First-principles data

amorphous SiO2 with 4.1 OH per nm², reaction O-H* + HfCp2Cl2 → O-Hf(C5H5)Cl2* + CpH (HfCp2Cl2 = dichlorobis(cyclopentadienyl)hafnium) at a full inhibitor layer of bis(dimethylamino)dimethylsilane (bound by SiMe2(NMe2)2 + H* → SiC4H12N* + C2H7N; 2.1 per nm²), 1.45 nm² cell, gas at 10 Pa / transition-state theory on optB88-vdW//r2SCAN+rVV10 (remark: not checked against measurements; one patch of a glass that a learned potential made; the slab has a lower form; with estimated vibrations) / log10 of the net rate per site in s⁻¹, ignoring competing reactions (150 °C) -17.9 / log10 of the net rate per site in s⁻¹, ignoring competing reactions (250 °C) -15.1 / log10 of the net rate per site in s⁻¹, ignoring competing reactions (350 °C) -13.1
W (110), bare, reaction SiH(NMe2)3 → SiH(NMe2)2* + NMe2* (SiH(NMe2)3 = tris(dimethylamino)silane) at a full inhibitor layer of (dimethylamino)trimethylsilane (bound by SiMe3(NMe2) → SiC5H14N* + ½ H2; 2.0 per nm²), 10 Pa gas pressure, 1.48 nm² cell / transition-state theory on r2SCAN+rVV10 (remark: not checked against measurements; an unconfirmed saddle; other bonds change too; the inhibitors move aside, over an unknown barrier; the product can fall back, so it assumes a further step that takes 1 s; with estimated vibrations) / log10 of the net rate per site in s⁻¹, ignoring competing reactions (150 °C) -23.6 / log10 of the net rate per site in s⁻¹, ignoring competing reactions (250 °C) -22.4 / log10 of the net rate per site in s⁻¹, ignoring competing reactions (350 °C) -21.5